DFT results

Cu2MgSSiTe3 (space group #8)
functional: r²SCAN
average volume per atom: 25 Å³ per atom